| Crystal | Space group | Functional | Result |
|---|---|---|---|
| B₆NP₅ | Pmm2 | DFT (LDA) | me* 0.42 m_0 |
| BaZrSiO₅ | C2/c | OFR2 | me* 1.10 m_0 |
| KLiBe2P2 | P-3m1 | PET-MAD-S 1.6 (machine-learned potential) | average volume per atom 17 Å3/atom |
| MnCo₅Ni₂ | I4/mmm | PBEsol+SOC | net spin moment 1.5 μB/atom |